Compound	Symmetry	System	Functional	Remark	²⁷Al Fermi contact coupling A_iso [MHz]	²⁷Al anisotropic hyperfine constant b (A∥ = a + 2b) [MHz]
2H-aluminum nitride	-	O-Si pair (O_N–Si_Al), charge -1, spin 1/2, about Cs symmetry, nucleus: Al with 1 O at 1.82 Å and 3 N at 1.90 to 1.98 Å, 2.87 Å from the atom with the most spin, mean of 2 alike	DFT-HSE06	the isotropic part lacks core polarization	77.2	10.6
α-Al2O3	R-3c	F on O's site next to Hf on Al's site, charge -1, spin 1/2, about C1 symmetry, nucleus: Al with 1 F at 1.76 Å and 5 O at 1.93 to 2.01 Å, 3.01 Å from the atom with the most spin	r²SCAN on HSE06 geometries	the isotropic part lacks core polarization	72.0	6.29
ordered Hf0.5Zr0.5O2	No. 7	Al-Ti pair (Al_Zr–Ti_Hf), polar orthorhombic phase, Hf and Zr in alternate (001) planes, charge 0, spin 1/2, about C1 symmetry, nucleus: Al with 6 O at 1.92 to 1.98 Å, part of the defect, 1.97 Å from the atom with the most spin	PBEsol on HSE06 geometries	a lower, rearranged state exists; the isotropic part lacks core polarization	-21.0	0.67
h-boron nitride	No. 194	Al-B pair (Al_B–B_N), at the measured lattice, charge +1, spin 1/2, about Cs symmetry, nucleus: Al with 3 N at 1.77 to 1.99 Å, part of the defect, 2.19 Å from the atom with the most spin	r²SCAN on HSE06 geometries	the isotropic part lacks core polarization	164	16.2